| formula | space group | theory | result |
|---|---|---|---|
| Mn₂₂GeC₆ | No. 2 | DFT (r2SCAN) | principal component of the electric field gradient at the germanium site 1.38 ×10²¹ V/m²; Ge quadrupolar asymmetry parameter η_Q 0.66; absolute value of the nuclear quadrupole coupling constant of germanium 6.54 MHz; position of the highest-frequency peak in the germanium NQR spectrum 1.05 MHz |
| LaGaSe₂ | No. 5 | r²SCAN+rVV10 | ΔH_f -1.59 eV per atom |
| AgSbF₆ | No. 148 | DFT (r2SCAN) | energy separation between the two highest valence bands 0.00 eV |
| ordered AuIn₀.₅Ga₀.₅ | No. 12 | DFT (r2SCAN) | R at λ = 450 nm 86 %; R at λ = 550 nm 86 %; R at λ = 633 nm 83 %; R at λ = 650 nm 83 % |